Simulation summary

compound  symmetry  system  theory  result
V3Mo  Fm-3m  -  DFT (PBEsol)  density of states within about 0.4 eV of the Fermi energy 1.361 states/eV per atom
Au7In6Sb2  P-3m1  neutral O interstitial, 45-atom cell  DFT (PBEsol)  density of states within about 0.4 eV of the Fermi energy 0.349 states/eV per atom
ScZn4Ga2  P2/m  -  DFT-LDA  density of states within about 0.4 eV of the Fermi energy 0.319 states/eV per atom
Y6Co2Zn  Immm  Fe substituting for Co (9-fold site), 1 in 8  AM05  density of states within about 0.4 eV of the Fermi energy 1.107 states/eV per atom; spin polarization around the Fermi energy -6.09 %; net spin magnetization integrated over the cell 1.77 μB; maximum site-projected spin moment 1.445 μB
TiMnSb  Pnma  -  DFT (PBEsol)  density of states within about 0.4 eV of the Fermi energy 0.666 states/eV per atom; spin polarization around the Fermi energy -23.14 %; maximum site-projected spin moment 2.373 μB
ordered Hf0.2Zr0.4Ti0.4N  Immm  -  r2SCAN meta-GGA  density of states within about 0.4 eV of the Fermi energy 0.402 states/eV per atom
Zr2TiRuN4  P21/m  -  optB88-vdW  density of states within about 0.4 eV of the Fermi energy 0.276 states/eV per atom
LuPdSn  P31m  Sc substituting for Lu, 1 in 9  r2SCAN+D3(BJ)+SOC  density of states within about 0.4 eV of the Fermi energy 0.371 states/eV per atom
FeAl3Si2  I4cm  Mn-on-Fe substitution, 1 in 4  optB88-vdW  density of states within about 0.4 eV of the Fermi energy 0.265 states/eV per atom
Y6Ag4AlGa  I4/mmm  -  SCAN+rVV10  density of states within about 0.4 eV of the Fermi energy 0.584 states/eV per atom
La5SnGe2  Fmmm  neutral Sn vacancy, 32-atom cell  r2SCAN+SOC  density of states within about 0.4 eV of the Fermi energy 1.075 states/eV per atom
Ag2Zn7  P-31m  -  DFT (PBEsol)  density of states within about 0.4 eV of the Fermi energy 0.288 states/eV per atom
Ta2Mo  C2/m  W-on-Mo substitution, 1 in 12  vdW-DF-cx  density of states within about 0.4 eV of the Fermi energy 0.863 states/eV per atom
K4W2OCl10  I4/mmm  neutral Cl vacancy (3-fold site), 34-atom cell  DFT (PBEsol)  density of states within about 0.4 eV of the Fermi energy 0.626 states/eV per atom
Mg6In2N  P4/mmm  -  r2SCAN+D3(BJ)  density of states within about 0.4 eV of the Fermi energy 0.287 states/eV per atom
Mg4LaCu  P-62m  -  HSEsol  density of states within about 0.4 eV of the Fermi energy 0.519 states/eV per atom